Calculations on InP [F-43m, cubic] (fully relaxed (111)[-1-12] shear deformation) with DFT-PBEsol yield a shear component of the Cauchy stress at an imposed shear strain of 21% of 6.30 GPa, a shear component of the Cauchy stress at an imposed shear strain of 24.5% of 7.07 GPa and a shear component of the Cauchy stress at an imposed shear strain of 28% of 7.65 GPa.